reaction Ru(CH2CHCHCH2)(PhEt)* → Ru(CH2CHCHCH2)* + PhEt* on Ru(10-15) precovered with 5.9 CO per nm², 1.69 nm² cell, PhEt: ethylbenzene by rev-vdW-DF2 (remark: the saddle is mainly another motion than the bond's breaking) → Ru-C separation at the saddle point for the dissociating bond 2.29 Å, transition-state imaginary-mode wavenumber with immobile slab atoms, sign dropped 74 1/cm, total net Bader charge of the adsorbed species in the TS geometry -0.06 e, zero-point energy correction to the forward activation energy 0.07 eV